Calculated properties

Compound & System & Functional & Remark & ΔEB(Si 2p) referenced to the mean EB inside the Si without the defect [eV] \\
\hline
SiO2 layer on the (001) surface of silicon & Si atom (bonded to 3 Si at 2.31 to 2.34 Å and 1 In at 2.52 Å; bonded to the added In; 5.2 Å into the Si from the interface) at In on Si's site with added H (charge 0; 3.2 Å into the Si from the interface) in a stack & HSE06 ΔSCF & atoms' shifts narrowly missed their lab check; one small model of the interface; the frozen core made Si's shifts 12% too large in test molecules & -0.42 \\